{"compound": "Zr5O2N4", "space_group": "C2/m, monoclinic", "method": "r2SCAN meta-GGA", "cell volume per atom [Å³/atom]": 12.7}
{"compound": "K2Cd3SiP4", "space_group": "P-3m1, trigonal", "method": "r2SCAN meta-GGA", "cell volume per atom [Å³/atom]": 24.5}